Simulation summary

Calculations on a freestanding 0.21 nm thick membrane with (110) surface orientation, made of ruthenium aluminide in Pm3̄m (thickness 1 ML, temperature 300 K, current direction [11̄0]) with RPBE on rescaled r²SCAN geometries (remark: not checked against measurements) yield a width-normalised Sharvin conductance G_Sh/W of 4.69 G₀/nm, a ballistic conductance per unit cross-sectional area of 1.70 ×10¹⁵ S/m², a Sharvin conductance per unit area relative to the bulk value of 1.28, a σ/σ_bulk (same constant τ) of 1.81 and a majority-spin ballistic conductance fraction G_maj/(G_maj + G_min) of 41 %.

With PBEsol on rescaled r²SCAN geometries, we obtain for a freestanding 3.11 nm thick membrane with (111) surface orientation, made of iridium in Fm3̄m (slab of 14 atomic layers, ordered H adlayer (7.8 atoms/nm²) on the top surface, 300 K, transport along [101̄]) (remark: not checked against measurements) a width-normalised Sharvin conductance G_Sh/W of 60.0 G₀/nm, a ballistic conductance per unit cross-sectional area of 1.50 ×10¹⁵ S/m², a Sharvin conductance per unit area relative to the bulk value of 0.735, a σ/σ_bulk (same constant τ) of 0.552 and a ballistic conductance ratio G/G_clean (same crystallographic direction) of 0.855.

Calculations on a free-standing 1.01 nm thick (0001) film of TaN in P-6m2 (7 atomic layers, both faces Ta-terminated, 300 K, current along [11-20]) with PBEsol on rescaled r²SCAN geometries (remark: not checked against measurements; functionals differ widely on its moments) yield a width-normalised Sharvin conductance G_Sh/W of 8.63 G₀/nm, a ballistic conductance per unit cross-sectional area of 0.665 ×10¹⁵ S/m², a Sharvin conductance per unit area relative to the bulk value of 14.3 and a σ/σ_bulk (same constant τ) of 13.3.

With RPBE on rescaled r²SCAN geometries, we obtain for a free-standing 2.23 nm thick (110) film of Mo in Im-3m (10 atomic layers, 300 K, current along [1-1-1]) (remark: not checked against measurements) a ballistic conductance per unit width at E − E_F = -0.2 eV of 35.1 G₀/nm, a ballistic conductance per unit width at E − E_F = -0.1 eV of 35.3 G₀/nm, a ballistic conductance per unit width at E − E_F = +0.1 eV of 38.7 G₀/nm and a ballistic conductance per unit width at E − E_F = +0.2 eV of 42.3 G₀/nm.

With RPBE on rescaled r²SCAN geometries, we obtain for a freestanding 0.62 nm thick membrane with (010) surface orientation, made of titanium disilicide in Fddd (a < b < c, 9 atomic layers thick, both surfaces Si-terminated, cut 0.72 Å above the next Ti plane, T = 300 K, transport along [100]) (remark: not checked against measurements) a width-normalised Sharvin conductance G_Sh/W of 3.98 G₀/nm, a ballistic conductance per unit cross-sectional area of 0.494 ×10¹⁵ S/m², a Sharvin conductance per unit area relative to the bulk value of 0.747 and a σ/σ_bulk (same constant τ) of 0.468.

Calculations on a freestanding 1.19 nm thick membrane with (001) surface orientation, made of platinum silicide in Pnma (16-atomic-layer slab, both surfaces Si-terminated, unrelaxed spacing of 0.66 Å to the subsurface Pt layer, T = 300 K, transport along [100]) with PBEsol on rescaled r²SCAN geometries (remark: not checked against measurements) yield a width-normalised Sharvin conductance G_Sh/W of 4.23 G₀/nm, a ballistic conductance per unit cross-sectional area of 0.276 ×10¹⁵ S/m², a Sharvin conductance per unit area relative to the bulk value of 0.614 and a σ/σ_bulk (same constant τ) of 0.452.

With DFT-r2SCAN, we obtain for a free-standing 1.16 nm thick (100) film of TaP in I41md (7 atomic layers, 300 K, current along [001]) (remark: not checked against measurements; magnetic here, unlike the bulk, perhaps spuriously) a width-normalised Sharvin conductance G_Sh/W of 1.78 G₀/nm, a ballistic conductance per unit cross-sectional area of 0.119 ×10¹⁵ S/m², a Sharvin conductance per unit area relative to the bulk value of 5.05, a σ/σ_bulk (same constant τ) of 3.46 and a majority-spin ballistic conductance fraction G_maj/(G_maj + G_min) of 59 %.

Calculations on a freestanding 1.81 nm thick membrane with (110) surface orientation, made of molybdenum disilicide in I4/mmm (slab of 8 atomic layers, ordered H adlayer (5.6 atoms/nm²) on the top surface, 300 K, transport along [11̄0]) with PBEsol on rescaled r²SCAN geometries (remark: not checked against measurements) yield a width-normalised Sharvin conductance G_Sh/W of 5.95 G₀/nm, a ballistic conductance per unit cross-sectional area of 0.255 ×10¹⁵ S/m², a Sharvin conductance per unit area relative to the bulk value of 2.10, a σ/σ_bulk (same constant τ) of 1.72 and a ballistic conductance ratio G/G_clean (same crystallographic direction) of 0.777.